Computed values

Sr3ReO6 (I4/m, #87) / GGA-PBEsol / enthalpy of formation -2.5 eV atom⁻¹